Computed values

Compound, Symmetry, System, Theory, Remark, Result, experimental value
SnCa4SiO8, "Cmmm, No. 65", -, hybrid DFT (HSE06), doubtful: two programs disagree under PBEsol, theoretical direct band gap 5.371 eV, -
Ge3Si3N8, R3, -, hybrid DFT (HSE06), -, theoretical direct band gap 4.755 eV, -
BiAg2ScS4, "P2/m, No. 10", -, hybrid DFT (HSE06), -, theoretical direct band gap 2.225 eV; 50th-percentile optical transition energy 4.610 eV, -
chalcopyrite copper aluminum ditelluride, -, -1.5% equibiaxial strain in (001), hybrid DFT (HSE06), -, "theoretical direct band gap 2.269 eV; harmonic mean of the directional hole effective masses 0.284 m_0; strain energy Es 2.663 meV atom⁻¹; average in-plane normal stress (+ tensile, − compressive) -1.069 GPa", "unstrained CuAlTe2 (chalcopyrite, I-42d): band gap = 2.06 eV (300 K)"
Hf2SnBaO6, "Pmm2, No. 25", -, DFT-LDA, -, theoretical direct band gap 3.196 eV, -
Ca3GeSe4, "P4/mmm, No. 123", with the lattice vectors of Ca3SnSe4, GLLB-SC, -, theoretical direct band gap 1.810 eV, -
Ti6In2O, Fm-3m, -, SCAN, -, theoretical direct band gap 0.179 eV, -
C4HClN2S2, "P21/c, No. 14", -, HSEsol, -, theoretical direct band gap 2.348 eV, -